At the GW (G₀W₀@r2SCAN) level, tetragonal SrCu2O4 (space group I41/a, no. 88) shows a calculated band gap of 1.78 eV.

At the r2SCAN level, AgRu(SO4)2 (space group C2/m) (at 300 K) shows a median lifetime (heat carriers along the worst direction) of 2.1 ps.

At the r2SCAN level, orthorhombic Ti2IrZn2 (space group Cmmm, no. 65) shows a field gradient Vzz (Ir) of -3.13 ×10²¹ V/m² and a field gradient's asymmetry (Ir) of 0.42.

According to HSE06 with spin–orbit coupling, n-type carriers in orthorhombic Sr2SnS3F2 (space group Pnma, no. 62) has a highest power factor over relaxation time (300 K) of 3.2 ×10¹⁰ W/(m K² s), a highest power factor over relaxation time (600 K) of 8.3 ×10¹⁰ W/(m K² s) and a highest power factor over relaxation time (900 K) of 13 ×10¹⁰ W/(m K² s).

According to r2SCAN+rVV10, CsAuSnS3 (space group C2/m) has a field gradient Vzz (Au) of -58.5 ×10²¹ V/m² and a field gradient's asymmetry (Au) of 0.07.

At the r2SCAN level, the 193Ir Mössbauer spectrum of tetragonal SrIr4Ga2Ge4 (space group I-42m, no. 121) shows a quadrupole splitting (Ir) of -2.32 mm/s, a field gradient Vzz (Ir) of -14.9 ×10²¹ V/m² and a field gradient's asymmetry (Ir) of 0.25.

According to r2SCAN, tetragonal ScMgIrPd (space group P4mm, no. 99) has a field gradient Vzz (Ir) of -3.32 ×10²¹ V/m², a field gradient's asymmetry (Ir) of 0.00, a quadrupole coupling size (Ir) of 65.4 MHz and a highest NQR line (Ir) of 32.7 MHz.

At the r2SCAN with spin–orbit coupling level, tetragonal Y5Co2Ag (space group I4/mcm, no. 140) shows an orbital moments (spins along c, Ag) of -0.007 μB and an orbital moments (spins along a, Ag) of -0.006 μB.

At the r2SCAN level, trigonal Ba3MgSi2O8 (space group P-3, no. 147) (evaluated at temperature T = 300 K) shows a frequency below which heat is carried (50%) of 96 cm-1.

At the r2SCAN with spin–orbit coupling level, orthorhombic Mn2SnS4 (space group Cmmm, no. 65) shows a magnetic anisotropy constant of 0.0008 MJ/m³ and a magnetic anisotropy energy of 0.0003 meV per magnetic atom.

According to r2SCAN+rVV10 with HSE06 band edges, the F-43m GaSb(100)/P4/nmm BiOF(001) interface (remark: this method missed its lab check) has a conduction offset (film less substrate) of 0.70 eV.

At the r2SCAN with HSE06 band edges level, W incorporated on the Ta sublattice (W(Ta)) in thoreaulite (SnTa2O6) shows a zero phonon line (hole capture at charge 0) of 2.02 eV, a relaxation energy (hole capture at charge 0) of 0.80 eV, a mean phonon energy (hole capture at charge 0) of 85 meV, a lower bound on the Huang Rhys factor (hole capture at charge 0) of 9.5, a classical barrier to nonradiative capture (hole capture at charge 0) of 0.46 eV and an emission peak if radiative (hole capture at charge 0) of 1.21 eV.